Calculated properties

a-InGaZnO (In:Ga:Zn = 3:1:2), O atom (bonded to 2 In and 2 Zn; 2.78 Å from the defect) at an O vacancy (charge +2; the missing O was bonded to 1 In, 1 Ga and 2 Zn; nearest metals Zn at 2.0 Å, Zn at 2.3 Å, In at 2.6 Å, Ga at 2.6 Å and In at 3.3 Å)
functional: LAK on r²SCAN geometries
remark: such values missed their lab check; a learned potential made the glass
quadrupole coupling C_Q of ¹⁷O: -2.39 MHz

gaseous Ba(EtCp)2
functional: PBE0-D3(BJ)
shortest Ba-C distance (centre to ligand): 2.894 Å
longest Ba-C distance (centre to ligand): 2.950 Å
intrinsic atomic orbital charge on the central Ba: 1.91 e
Bader charge on the central Ba: 1.44 e

AlMe2Cl adsorbed on Si(110), with one H on each top Si atom, coverage 0.80 per nm², intact
functional: r²SCAN+rVV10
deformation energy of the surface: 0.03 eV
deformation energy of the adsorbate: 0.10 eV
interaction energy of the deformed adsorbate and surface: -0.63 eV
nonlocal dispersion term of the adsorption energy: -0.26 eV

the gas-phase dissociative electron attachment e⁻ + BMe2(OMe) → BMe2⁻ + OCH3
functional: r²SCAN-D4//ωB97X-D3(BJ)
remark: not checked against measurements
thermochemical threshold energy at 0 K: 5.63 eV

α-gallium(III) nitride, N$_{\mathrm{Ga}}$ defect, charge +3, spin 1/2, about Cs symmetry, nucleus: Ga with 4 N at 1.94 to 1.96 Å, 4.73 Å from the atom with the most spin, mean of 2 alike
functional: DD-PBE0 on HSE06 geometries
remark: the isotropic part lacks core polarization
isotropic ⁶⁹Ga hyperfine coupling a: 2.06 MHz
axial ⁶⁹Ga hyperfine coupling b (A∥ = a + 2b): 2.39 MHz

POF$_{3}$ adsorbed on the Rh (111) facet
functional: r²SCAN+rVV10//rev-vdW-DF2
remark: the same calculation in rev-vdW-DF2 missed its lab check on binding energies; some starts fell apart, so it may be short-lived; the slab's lower magnetic state isn't used
harmonic free energy of adsorption at 10 Pa (200 °C): 0.55 eV
harmonic free energy of adsorption at 10 Pa (300 °C): 0.80 eV
harmonic free energy of adsorption at 10 Pa (400 °C): 1.05 eV

Si-terminated ZrSi$_{2}$(021) surface with an adsorbed layer of atomic nitrogen (lattice constants c < a < b), simulation cell of 0.92 nm² in the surface plane
functional: rev-vdW-DF2
work function (1.1 per nm²): 4.81 eV
mean Bader charge per adsorbate (1.1 per nm²): -2.08 e
work function (4.4 per nm²): 4.51 eV
mean Bader charge per adsorbate (4.4 per nm²): -2.09 e

BBB* dissociation to B2* + B* at the (10$\bar{1}$5) surface of ruthenium
functional: r²SCAN+rVV10//rev-vdW-DF2
remark: the same calculation in rev-vdW-DF2 missed its lab check
activation barrier from the adsorbed reactant: 0.58 eV

Te on Se's site in free-standing monolayer 1T-SnSe2
functional: dielectric-dependent range-separated hybrid r²SCAN
most stable charge with Fermi level in mid gap: 0.00 e
highest stable charge: 2 e
lowest stable charge: 0.00 e

the product complex of the gas-phase abstraction AlF3 + H → AlF2 + HF, doublet
functional: PW6B95-D3(BJ)//ωB97X-D3(BJ)
remark: not checked against measurements
enthalpy at 298 K relative to the separated reactants: 35.9 kJ/mol

a-Si$_{3}$N$_{4}$ slab terminated by NH$_{2}$ (4.3 nm⁻²) and NH (4.3 nm⁻²), reaction N-H* + HfCp(NMe2)3 → N-Hf(C5H5)(NMe2)2* + HNMe2 (HfCp(NMe2)3 = (cyclopentadienyl)tris(dimethylamido)hafnium) at a full inhibitor layer of 2,2,6,6-tetramethyl-3,5-heptanedione (enol) (bound by Hthd + NH2* → C11H19O2* + NH3; 1.7 per nm²), less one molecule per cell,, lateral cell area: 1.16 nm²
functional: ωB97M-V//r²SCAN+rVV10
remark: not checked against measurements; its edge-sharing tetrahedra may be unusually reactive; one patch of a glass that a learned potential made; the reference layer relaxed to a lower form; the slab has a lower form
transition-state energy (relative to the separated reactants): -0.10 eV
activation barrier (from the adsorbed state): 0.97 eV
shift of the transition-state energy by the inhibitor (inhibited less uninhibited surface, each at its best site): 0.44 eV
reaction energy (from the separated reactants to the adsorbed products): -0.69 eV
reaction energy (from the separated reactants to the separated products): -0.75 eV

cubic GaP (gallium(III) phosphide) (No. 216), Ni_i at the 30° P-core Shockley partial, Burgers vector 1/6⟨112⟩, line along ⟨110⟩, glide plane (111), core structure: glide set, with its core atoms paired along the line, one defect per 15.4 Å of line
functional: r2SCAN
remark: this method missed its lab check in Si; includes the potential of a charged line, which depends on the cell
binding energy to the dislocation (positive if they attract, Fermi level at mid-gap, charge -1 at the core and 0 in the bulk): 0.89 eV

Pd5ZnP (P4/mmm), r2SCAN structure
functional: PBEsol + Boltzmann transport with a constant relaxation time
remark: the same calculation in r2SCAN missed its lab check on Hall coefficients for a constant mean free path
ordinary weak-field Hall coefficient at 295 K (negative if electron-like) (field along a): 1.52 ×10⁻¹⁰ m³/C
ordinary weak-field Hall coefficient at 295 K (negative if electron-like) (field along c): -2.12 ×10⁻¹⁰ m³/C
ordinary weak-field Hall coefficient at 295 K (negative if electron-like) (averaged over directions): 0.310 ×10⁻¹⁰ m³/C

a-InGaZnO$_{4}$ obtained at a quenching rate of 3 K ps⁻¹, O atom (bonded to 2 In and 1 Zn at 1.96 to 2.11 Å), defect-free, melt-quenched sample 8
functional: LAK on r²SCAN geometries
remark: such values missed their lab check; a learned potential made the glass; the sign means little, as η is near 1
quadrupole coupling C_Q of ¹⁷O: 4.44 MHz

free pair of neutral cadmium and xenon atoms, lowest-energy state found, with respect to the isolated atoms
functional: scalar-relativistic MP2
remark: not checked against measurements
interaction energy (1.5 Å apart): 39.54 eV
interaction energy (1.6 Å apart): 27.67 eV
interaction energy (1.8 Å apart): 13.97 eV
interaction energy (2 Å apart): 7.320 eV
interaction energy (2.2 Å apart): 3.976 eV
interaction energy (2.4 Å apart): 2.216 eV

HfO2 (Pca21), H on O's site, on the 4a site with 4 Hf + 3 O neighbours at a mean 2.33 Å
functional: r2SCAN
remark: this charge state isn't settled
distance from the H atom to its nearest neighbour, Hf (charge -3): 1.95 Å
displacement of the H atom from the lattice site (charge -3): 1.46 Å